* Ba-Pb compound BaPb₂ in P3̄m1: DFT-PBEsol calculated VBM–CBM gap 0.00 eV
* TbYCuInC in Pmmm, 3 + 3 superlattice: DFT-HSE06 calculated VBM–CBM gap 0.00 eV